Computed values

## Pb3Bi (space group Pm-3m)
r2SCAN meta-GGA results
density: 10.88 g/cm³
energy above competing phases: 30 meV/atom
states at Fermi level: 0.54 per eV per atom